DFT results

Crystal; Space group; Theory; Surface energy [J/m²]
(021)-oriented YAgIn2 surface; #63; r²SCAN; 0.9